Computed values

Ni2Cu [P-3m1], -1.5% biaxial strain in the (0001) plane / PBEsol+DMFT / maximum dynamically screened moment of a d shell in the paramagnetic state: 0.282 Bohr magnetons / maximum short-time (τ = 0) d-shell moment: 1.016 Bohr magnetons / effective mass enhancement: 2.118
orthorhombic Co2S [No. 63], +3% shear deformation between [001] and [100] / PBEsol+DMFT / maximum dynamically screened moment of a d shell in the paramagnetic state: 0.316 Bohr magnetons / maximum short-time (τ = 0) d-shell moment: 1.501 Bohr magnetons / effective mass enhancement: 1.634